{"formula": "NbWO₄", "sg": "I4̄m2", "xc": "PBE", "formation energy [eV per atom]": -2.16}
{"formula": "Na₃TaNb₂O₉", "sg": "Amm2", "xc": "PBE", "formation energy [eV per atom]": -2.57}
{"formula": "CsInTe₃", "sg": "P2₁/c", "xc": "PBEsol", "formation energy [eV per atom]": -0.53}
{"formula": "ordered Hg₀.₅Zn₀.₅S", "sg": "P3m1", "xc": "PBEsol", "formation energy [eV per atom]": -0.46}
{"formula": "Mg2SnGeO6", "sg": "Cm", "xc": "MACE-MPA-0 (machine-learned potential)", "formation energy [eV per atom]": -2.13}
{"formula": "3R-MoTe₂", "sg": "R3m", "case": "2D slab, 1-layer-thick film", "xc": "rSCAN", "remark": "doubtful: it includes the strain energy of another functional's geometry", "formation energy [eV per atom]": -0.29}
{"formula": "AlInGaTe₂S₂", "sg": "Pm", "xc": "r2SCAN", "remark": "doubtful: it includes the strain energy of another functional's geometry", "formation energy [eV per atom]": -0.50}
{"formula": "Nb₂MoN₃", "sg": "Cmcm", "xc": "LDA", "formation energy [eV per atom]": -1.21}
{"formula": "CaTlScN2", "sg": "R3m", "xc": "PBEsol", "formation energy [eV per atom]": -0.92}
{"formula": "TaVC₂", "sg": "P4/mmm", "xc": "r2SCAN", "formation energy [eV per atom]": -0.62}
{"formula": "BiSb3Te6", "case": "sheet", "xc": "PET-OMAD-S (machine-learned potential)", "formation energy [eV per atom]": -0.12}
{"formula": "W₃S₄Se₂", "sg": "Cm", "case": "2D slab, 1-layer-thick film", "xc": "PBE+D3(BJ)", "formation energy [eV per atom]": -0.72}
{"formula": "ordered In₀.₅Ga₁.₅O₃", "sg": "Cm", "xc": "PBE", "remark": "doubtful: it includes the strain energy of another functional's geometry", "formation energy [eV per atom]": -1.71}
{"formula": "ordered PbZr₀.₅Hf₀.₂₅Ti₀.₂₅O₃", "sg": "Amm2", "xc": "PBEsol", "formation energy [eV per atom]": -2.49}
{"formula": "LaBi₂Pb", "sg": "P4/mmm", "xc": "MACE-MPA-0 (machine-learned potential)", "formation energy [eV per atom]": -0.55}
{"formula": "WMoS4", "sg": "Pmma", "xc": "rev-vdW-DF2", "formation energy [eV per atom]": -1.08}
{"formula": "ZrTiSe4", "sg": "Cmmm", "xc": "PBE", "remark": "doubtful: it includes the strain energy of another functional's geometry", "formation energy [eV per atom]": -1.06}
{"formula": "ordered In₀.₅Ga₀.₅AlO₃", "sg": "R3", "xc": "PBEsol", "formation energy [eV per atom]": -2.43}
{"formula": "Ti₃MoCN", "sg": "Imm2", "xc": "PBE+rVV10L", "remark": "doubtful: it includes the strain energy of another functional's geometry", "formation energy [eV per atom]": -0.84}
{"formula": "Mg2Cd2Se3S", "sg": "Cm", "xc": "PET-OMAD-S (machine-learned potential)", "formation energy [eV per atom]": -0.91}
{"formula": "NaLi₅MnCl₈", "sg": "Immm", "xc": "MACE-MPA-0 (machine-learned potential)", "formation energy [eV per atom]": -1.77}
{"formula": "ordered Sn₀.₂₅Si₀.₇₅", "sg": "C2/m", "xc": "PBEsol", "formation energy [eV per atom]": 0.09}
{"formula": "anti-CdI2-type Ti₂O", "xc": "LDA", "remark": "doubtful: it includes the strain energy of another functional's geometry", "formation energy [eV per atom]": -2.08}
{"formula": "tetragonal perovskite SrSnO₃", "xc": "MACE-MPA-0 (machine-learned potential)", "formation energy [eV per atom]": -2.38}